Computed values

Q: What does DFT-r2SCAN give for tetragonal SnAg2MgS4 (P-42m)?
A: The E_form is -0.67 eV atom⁻¹.

Q: What does rev-vdW-DF2 give for triclinic Rb2AsPS4 (P1) (remark: doubtful: it includes the strain energy of another functional's geometry)?
A: The E_form is -0.73 eV atom⁻¹.

Q: What does mBEEF give for monoclinic Ti2LaKO6 (C2/m) (remark: doubtful: it includes the strain energy of another functional's geometry)?
A: The E_form is -3.32 eV atom⁻¹.

Task: estimate the DFT-r2SCAN result for Na5H3F2 (C2/m).
Answer: E_form -1.35 eV atom⁻¹